First-principles data

Calculations on NiPtBi4 (P21/c) with r2SCAN+rVV10 yield a g(E_F) of 0.33 per eV per atom.

Calculations on Sc2VGaC (#123) with r2SCAN meta-GGA yield a g(E_F) of 0.29 per eV per atom.